Simulation summary

dissociative ionization of gaseous Si2HCl5 to SiCl3⁺ + SiHCl2 + 2e⁻ by electron impact, parent molecule: pentachlorodisilane
functional: ωB97M-V//ωB97X-D3(BJ)
remark: not checked against measurements
minimum energy thermochemically required for the reaction at 0 K: 11.07 eV

gas-phase ion-pair formation e⁻ + Zr(OtBu) → Zr⁺ + OtBu⁻ + e⁻
functional: ωB97M-V//ωB97X-D3(BJ)
remark: not checked against measurements; an atom's spin-orbit lowering may be too small
minimum energy thermochemically required for the reaction at 0 K: 9.66 eV

the gas-phase dissociative ionization e⁻ + C2F5CN → CF2CN⁺ + CF3 + 2 e⁻, parent molecule: pentafluoropropionitrile
functional: PBE0-D3(BJ)//ωB97X-D3(BJ)
minimum energy thermochemically required for the reaction at 0 K: 13.00 eV

reaction AlF2Br(g) + e⁻ → AlFBr⁺(g) + F⁻(g) + e⁻
functional: CCSD(T)//ωB97X-D3(BJ)
remark: not checked against measurements
minimum energy thermochemically required for the reaction at 0 K: 11.32 eV

EI fragmentation Rh(CO)4 + e⁻ → [CO]⁺ + Rh(CO)3 + 2e⁻ (gas phase)
functional: B2GP-PLYP-D3(BJ)//ωB97X-D3(BJ)
remark: not checked against measurements
minimum energy thermochemically required for the reaction at 0 K: 15.07 eV

gas-phase dissociative electron attachment e⁻ + SiH(OEt) → Si(OEt)⁻ + H
functional: r²SCAN-D4//ωB97X-D3(BJ)
remark: not checked against measurements
minimum energy thermochemically required for the reaction at 0 K: 2.41 eV

the gas-phase dissociative electron attachment e⁻ + Nb(O)H2 → NbH2⁻ + O
functional: ωB97M-V//ωB97X-D3(BJ)
remark: not checked against measurements
minimum energy thermochemically required for the reaction at 0 K: 6.71 eV

gas-phase dissociative ionization e⁻ + Al(NMe2) → Al + NMe2⁺ + 2 e⁻
functional: PBE0-D3(BJ)//ωB97X-D3(BJ)
remark: not checked against measurements; a ground state's spin is unsure; the ion is taken intact, though it has a lower isomer
minimum energy thermochemically required for the reaction at 0 K: 12.28 eV

the gas-phase dissociative ionization e⁻ + WCp → W⁺ + Cp + 2 e⁻
functional: CCSD(T)//ωB97X-D3(BJ)
remark: not checked against measurements; a large triples correction; a ground state's spin is unsure; a structure keeps a stray imaginary mode
minimum energy thermochemically required for the reaction at 0 K: 11.07 eV

the gas-phase dissociative electron attachment e⁻ + SnMe3(NHtBu) → SnMe2(NHtBu)⁻ + CH3
functional: r²SCAN-D4//ωB97X-D3(BJ)
remark: not checked against measurements
minimum energy thermochemically required for the reaction at 0 K: 0.91 eV

gas-phase ion-pair formation e⁻ + SMe → CH3⁺ + S⁻ + e⁻, parent molecule: methanethiyl radical
functional: B2GP-PLYP-D3(BJ)//ωB97X-D3(BJ)
remark: not checked against measurements
minimum energy thermochemically required for the reaction at 0 K: 10.78 eV

loss of Cl⁻ from MoCl(OH) on gas-phase electron attachment to leave neutral Mo(OH)
functional: PBE0-D3(BJ)//ωB97X-D3(BJ)
remark: not checked against measurements
minimum energy thermochemically required for the reaction at 0 K: 0.68 eV

gas-phase dissociative ionization e⁻ + SeH(tBu) → Se(tBu) + H⁺ + 2 e⁻
functional: CCSD(T)//ωB97X-D3(BJ)
remark: not checked against measurements
minimum energy thermochemically required for the reaction at 0 K: 16.84 eV

gas-phase dissociative ionization e⁻ + Hf(MeCp)(NMe2) → Hf(NMe2)⁺ + MeCp + 2 e⁻
functional: B2GP-PLYP-D3(BJ)//ωB97X-D3(BJ)
remark: not checked against measurements; a ground state's spin is unsure
minimum energy thermochemically required for the reaction at 0 K: 10.02 eV

gas-phase dissociative ionization e⁻ + Pd(allyl)(NH2) → Pd(allyl) + NH2⁺ + 2 e⁻
functional: PBE0-D3(BJ)//ωB97X-D3(BJ)
remark: not checked against measurements
minimum energy thermochemically required for the reaction at 0 K: 13.94 eV

process e⁻ + Al(OH) → Al⁻ + OH (DEA, gas phase)
functional: ωB97M-V//ωB97X-D3(BJ)
remark: not checked against measurements
minimum energy thermochemically required for the reaction at 0 K: 5.36 eV